DFT (r2SCAN) predicts that ZrNi4Al8 [I4/mmm] has an average partial charge on zirconium by Bader partitioning of 1.34 e, an average partial charge on nickel by Bader partitioning of -2.46 e and an average partial charge on aluminum by Bader partitioning of 1.06 e.
DFT (r2SCAN) predicts that La2Co2Rh3B4 [Fmmm] has an average partial charge on lanthanum by Bader partitioning of 1.51 e, an average partial charge on cobalt by Bader partitioning of -0.16 e, an average partial charge on rhodium by Bader partitioning of -0.43 e and an average partial charge on boron by Bader partitioning of -0.36 e.
r²SCAN+rVV10 predicts that PuBrCl3 [#63] has an average partial charge on plutonium by Bader partitioning of 2.19 e, an average partial charge on bromine by Bader partitioning of -0.45 e and an average partial charge on chlorine by Bader partitioning of -0.58 e.
DFT (r2SCAN) gives La8CoCu2 [C2/m] an average partial charge on lanthanum by Bader partitioning of 0.63 e, an average partial charge on cobalt by Bader partitioning of -1.76 e and an average partial charge on copper by Bader partitioning of -1.66 e.